Relaxed structures from a DFT study of one Cd atom on free-standing monolayer 1T-HfS2 with two S vacancies, one in each face and as close as they can be

They can include metastable forms and reference structures, such as a clean host or a free molecule. Learned potentials proposed many of the starting structures, and made any amorphous part.

A slab (CdHf16S30), relaxed in r2SCAN+rVV10:
47
Lattice="14.5334 0 0 -7.2667 12.5863 0 0 0 17" pbc="T T F"
S 4.619 2.669 6.722
S 0.837 2.524 6.828
S 11.722 2.604 6.788
S -0.962 5.737 6.79
S 2.716 5.744 6.772
S 9.934 5.738 6.797
S -2.781 8.888 6.79
S 0.874 8.898 6.794
S 8.114 8.853 6.788
S -4.665 12.053 6.83
S -0.936 12.07 6.772
S 8.163 2.606 6.871
S 6.337 5.77 6.871
S 4.516 8.965 6.911
S 2.753 12.019 6.911
Hf 2.877 1.664 8.022
Hf 13.463 1.783 8.223
Hf 0.883 4.732 8.204
Hf -0.951 7.844 8.21
Hf 2.644 7.796 8.239
Hf 8.273 10.771 8.224
Hf -2.729 10.989 8.204
Hf 0.804 10.982 8.239
Hf 6.378 1.553 8.307
Hf 9.925 1.555 8.324
Hf 4.532 4.75 8.307
Hf 11.737 4.768 8.261
Hf 6.306 7.821 8.325
Hf 9.996 7.784 8.261
Hf 8.15 4.708 8.354
Hf 4.288 10.868 8.5
S 4.441 0.537 9.641
S 2.683 3.581 9.641
S 11.902 0.505 9.668
S -0.902 3.65 9.738
S 9.988 3.66 9.747
S -2.731 6.816 9.724
S 0.853 6.777 9.676
S 8.161 6.823 9.748
S -0.973 9.94 9.676
S -4.559 9.983 9.739
S 6.386 10.058 9.669
S 8.138 0.492 9.755
S 6.323 3.653 9.758
S 4.492 6.805 9.755
S 2.587 9.887 9.841
Cd 0.934 0.543 10.278
